Calculated properties

gallium-doped wurtzite Al<sub>0.75</sub>Sc<sub>0.25</sub>N (8.33% of cation sites), (0001) film, -3% epitaxial strain, one Al<sub>32</sub>Sc<sub>12</sub>Ga<sub>4</sub>N<sub>48</sub> SQS supercell; r²SCAN+rVV10; CN_eff(N) 3.8; d<sub>mean</sub>(N), bond length 1.910 angstrom
layered hexagonal phase of Al<sub>0.67</sub>Sc<sub>0.33</sub>N with a gallium cation fraction of 16.7%, constrained to stay flat, on a wurtzite-phase (0001) template at -1% epitaxial strain, single quasirandom Al<sub>24</sub>Sc<sub>16</sub>Ga<sub>8</sub>N<sub>48</sub> supercell; r²SCAN+rVV10; CN_eff(N) 3.3; d<sub>mean</sub>(N), bond length 1.880 angstrom